Computed values

Q: What does GGA-PBE give for a (100) slab of β-BaCu2S2 (5.8 Å film) (remark: doubtful: it includes the strain energy of another functional's geometry)?
A: The surface energy γ is 0.73 J/m².

Q: What does GGA-PBE give for a (010) slab of monoclinic Ta2WMo2 (Cm, No. 8) (9.1 Å film)?
A: The surface energy γ is 2.79 J/m².

Task: estimate the GGA-PBEsol result for a (001) slab of monoclinic IrRh2Al3 (C2/m, No. 12) (12.6 Å film).
Answer: surface energy γ 2.02 J/m²

Task: estimate the GGA-PBE result for a (11-20) slab of rhombohedral ordered NaTa0.5Nb0.5O3 (R-3, No. 148) (11.0 Å film) (remark: doubtful: it includes the strain energy of another functional's geometry).
Answer: surface energy γ 0.86 J/m²

Experiment gives MgO (Fm-3m) a mean surface energy of 1 J/m² (298 K).
Task: estimate the rigid-ion Morse (force field) result for a (110) slab of MgO (22.3 Å film).
Answer: surface energy γ 2.02 J/m²

Q: What does revPBE give for a (010) slab of monoclinic ordered Sn0.5Ge0.5Te (Cm, No. 8) (8.6 Å film)?
A: The surface energy γ is 0.16 J/m².

Q: What does PW91 give for a (100) slab of orthorhombic BiSbSe3 (Pnma, No. 62) (11.6 Å film) (remark: doubtful: it includes the strain energy of another functional's geometry)?
A: The surface energy γ is 0.04 J/m².

Q: What does GGA-PBE give for the (11-20) surface of Ga3AsSb2 (P3m1) (6.3 Å film) (remark: doubtful: it includes the strain energy of another functional's geometry)?
A: The surface energy γ is 0.48 J/m².

Task: estimate the GGA-PBE result for the (100) surface of GeSi3O8 (Cmmm) (9.1 Å film).
Answer: surface energy γ 1.13 J/m²

Q: What does GGA-PBEsol give for the (11-20) surface of AlBNSb (R3m) (8.5 Å film)?
A: The surface energy γ is 0.53 J/m².

Task: estimate the GGA-PBEsol result for a (11-20) slab of trigonal ordered Ga0.5Al0.5P0.5Sb0.5 (P3m1, No. 156) (4.1 Å film).
Answer: surface energy γ 0.46 J/m²

Q: What does MACE-MPA-0 (machine-learned potential) give for a (010) slab of monoclinic ordered ZnS0.75Se0.25 (Cm, No. 8) (5.9 Å film)?
A: The surface energy γ is 0.42 J/m².

In the lab, NbC (Fm-3m) shows a mean surface energy of 2.35 J/m².
Q: What does PET-MAD-S 1.6 (machine-learned potential) give for a (10-10) slab of hexagonal NbC (P6_3/mmc, No. 194) (16.2 Å film)?
A: The surface energy γ is 2.80 J/m².

Task: estimate the r2SCAN meta-GGA result for a (11-20) slab of rhombohedral LiSbO3 (R-3, No. 148) (10.4 Å film).
Answer: surface energy γ 1.45 J/m²

Q: What does DFT-LDA give for a (11-20) slab of trigonal TiSiC2 (P3m1, No. 156) (9.7 Å film) (remark: doubtful: it includes the strain energy of another functional's geometry)?
A: The surface energy γ is 2.30 J/m².

Task: estimate the PET-OMAD-S (machine-learned potential) result for a (010) slab of orthorhombic Sc2GaN3 (Immm, No. 71) (6.8 Å film).
Answer: surface energy γ 1.08 J/m²

Q: What does GGA-PBEsol give for a (100) slab of orthorhombic CuSbS2 (Pnma, No. 62) (12.0 Å film)?
A: The surface energy γ is 0.47 J/m².

Q: What does GGA-PBEsol give for a (10-10) slab of trigonal Zr3CN2 (P-3m1, No. 164) (5.6 Å film)?
A: The surface energy γ is 2.97 J/m².

Q: What does GGA-PBEsol give for the (100) surface of In2AlNSb2 (I-4m2) (6.2 Å film)?
A: The surface energy γ is 0.52 J/m².

Q: What does PET-OMat-S (machine-learned potential) give for the (100) surface of RuPdNiSi6 (I4mm) (3.9 Å film)?
A: The surface energy γ is 1.11 J/m².

Task: estimate the LDA+U result for the (001) surface of VF2 (P42/mnm) (4.9 Å film) (remark: doubtful: it includes the strain energy of another functional's geometry).
Answer: surface energy γ 1.49 J/m²

Q: What does MACE-MPA-0 (machine-learned potential) give for the (101) surface of Co5Ge2Si3 (P4/mmm) (10.8 Å film)?
A: The surface energy γ is 1.13 J/m².

Task: estimate the DFT-LDA result for the (001) surface of SeS (P4/mmm) (11.0 Å film).
Answer: surface energy γ 0.27 J/m²

Task: estimate the GGA-PBEsol result for a (101) slab of tetragonal Ti2Ag (I4/mmm, No. 139) (11.4 Å film) (remark: doubtful: it includes the strain energy of another functional's geometry).
Answer: surface energy γ 2.07 J/m²